r²SCAN+rVV10 gives Ru(0001) on a RbHoS2(0001) substrate a shortest distance across of 3.40 Å and an interface dipole of 3.34 eV. r²SCAN+rVV10 predicts that Ti3Al(0001) on a Li3P(0001) substrate (remark: this method failed a lab check: work of separation) has a work of separation of 1.27 J/m². r²SCAN+rVV10 with HSE06 band edges predicts that Fdd2 Ag2O3(010) on F-43m InP(110) has a valence offset (film less substrate) of -1.16 eV and a conduction offset (film less substrate) of -0.845 eV. r²SCAN with HSE06 band edges gives a TiSi2 contact on CdZnTe2(110) (remark: this method failed a lab check: a barrier's change between two contacts on one III–V crystal; this method failed a lab check: a barrier's change between two nitrides or other such compounds on Si or Ge) an electron barrier of 0.651 eV and a hole barrier of 0.826 eV. r²SCAN+rVV10 predicts that TiSi2(111) [Fddd] on a Sr2TiO4(001) substrate (remark: this method failed a lab check: work of separation) has a work of separation of 1.18 J/m². r²SCAN+rVV10 with HSE06 band edges gives Cu2ZnGeSe4(101) on a cubic CdSe(110) substrate a valence offset (film less substrate) of 0.711 eV and a conduction offset (film less substrate) of 0.116 eV. r²SCAN+rVV10 gives the ZrC(100)–GaSe monolayer interface a unrelaxed work of separation of 0.515 J/m², a spacing of 3.06 Å, a work function of the contact of 3.99 eV and a change of vacuum level on adding the sheet of -0.149 eV. r²SCAN+rVV10 gives Fm-3m GeTe(100) on R3m KNO3(11-20) a work of separation of 0.243 J/m², a shortest distance across of 2.85 Å and an interface dipole of 0.258 eV. r²SCAN+rVV10 predicts that AlP(110) on a CuInS2(110) substrate has a work of separation of 1.84 J/m², a shortest distance across of 2.25 Å and an interface dipole of 0.0889 eV. r²SCAN+rVV10 predicts that Zn(0001) on MgO(110) (rock salt structure) (remark: this method failed a lab check: a work of adhesion's change between two substrates) has a work of separation of 1.44 J/m², a work of adhesion (at most twice the metal's surface energy) of 1.15 J/m² and a contact angle of 0 degrees. HSE06 + spin-orbit coupling gives Al0.875In0.125N/Ga0.125Al0.875N, pseudomorphic on AlN(10−10) (remark: this method failed a lab check: barrier for holes) a hole barrier from the first layer into the second of 0.110 eV. DFT-r2SCAN predicts that an amorphous SiO2/HfO2 gate stack with 50% Dy–50% Sr oxide dipole layer (remark: a learned potential made the glass) has a threshold shift of -0.905 V, an added thickness of 2.52 Å and an energy per cation from its crystalline oxide of -0.606 eV.